DFT results

* Ga3AgP2Te2 in P-4m2: r2SCAN+rVV10 net spin moment 0.00 μ_B/atom